Computed values

formula & symmetry & theory & bulk modulus [GPa] \\
\hline
TiTaNbMo$_{3}$ & Cmm2 & PET-MAD-S 1.6 (machine-learned potential) & 154 \\
Ba$_{2}$AgCuAl$_{6}$ & R$\bar{3}$m & PET-OMat-S (machine-learned potential) & 51 \\
GeGa2O4 & Ama2 & MACE-MPA-0 (machine-learned potential) & 45 \\
Na$_{2}$InBiIBr$_{5}$ & P1 & r²SCAN & 16 \\